Calculated properties

compound & system & functional & r(W–Si) for the bond formed in the first product [Å] & Mayer bond index for the W-Si bond formed in the first product & Hirshfeld stockholder charge on the first product's tungsten atom [e] & length of the new silicon–fluorine bond in the second reaction product [Å] & MBO of the newly formed Si–F bond in product 2 & Hirshfeld (stockholder) charge on the second product's Si atom [e] \\
\hline
gas-phase reaction WF6 + Si(OH)3(Si(OH)3) → W(Si(OH)3)F5 + SiF(OH)3 & second reactant: a molecular model of an oxygen vacancy, which is an Si-Si bond; surface modeled: silica & ωB97X-D3(BJ) & 2.56 & 0.85 & 0.80 & 1.59 & 1.14 & 0.59 \\